Formula & Functional & Log10 of the forward rate constant in s⁻¹ (200 °C) & Log10 of the forward rate constant in s⁻¹ (300 °C) & Log10 of the forward rate constant in s⁻¹ (400 °C) & Log10 of the backward rate constant in s⁻¹ (300 °C, per site at unit coverages) & Log10 of the reaction probability per collision from the gas (300 °C) \\
\hline
CH$_3$CHCH$_2$* → CH$_3$CHCH* + H* on Ru(10-15) & harmonic transition-state theory on RPBE//rev-vdW-DF2 & 8.9 & 9.6 & 10.2 & 11.3 & -0.1 \\